DFT results

Calculations on the reactant complex of the gas-phase addition MoO2(acac)2 + BH3 → MoH(O)(BH2O)(acac)2 (singlet; acac: acetylacetonate) with ωB97M-V//ωB97X-D3(BJ) (remark: not checked against measurements) yield a H − H(separated reactants) at 298 K of -75.2 kJ/mol.